1. methylated amorphous SiO2 with 2.8 × 10¹⁴ Si-CH3/cm² and 1.4 × 10¹⁴ OH/cm² (SiOCH model), reaction OH* + BuPO3H2 → O2P(OH)Bu* + H2O (BuPO3H2 = butylphosphonic acid), 1.45 nm² supercell, gas pressure 10 Pa: transition-state theory on optB88-vdW//r²SCAN+rVV10 (remark: r2SCAN+rVV10 missed its lab check on sticking probabilities; one patch of a glass that a learned potential made; the slab may have a lower form) common logarithm of the net per-site reaction rate in s⁻¹ at 150 °C, competition from other reactions ignored 1.4, common logarithm of the net per-site reaction rate in s⁻¹ at 250 °C, competition from other reactions ignored 1.1, common logarithm of the net per-site reaction rate in s⁻¹ at 350 °C, competition from other reactions ignored 0.4, common logarithm of the net per-site reaction rate in s⁻¹ at 450 °C, competition from other reactions ignored -0.2
2. clean C54-TiSi2(001), reaction Hf(NMe2)4 → C8H23HfN4* + H* (by C-H scission; Hf(NMe2)4 = tetrakis(dimethylamido)hafnium) at a full inhibitor layer of butylphosphonic acid (bound by BuPO3H2 → PC4H10O3* + H*; 3.8 per nm²), 1.57 nm² supercell, gas pressure 10 Pa: transition-state theory on rev-vdW-DF2//r²SCAN+rVV10 (remark: not checked against measurements; an unconfirmed saddle; assumes that the H is carried off; the slab has a lower form; with estimated vibrations) common logarithm of the net per-site reaction rate in s⁻¹ at 150 °C, competition from other reactions ignored -20.0, common logarithm of the net per-site reaction rate in s⁻¹ at 250 °C, competition from other reactions ignored -17.5, common logarithm of the net per-site reaction rate in s⁻¹ at 350 °C, competition from other reactions ignored -15.9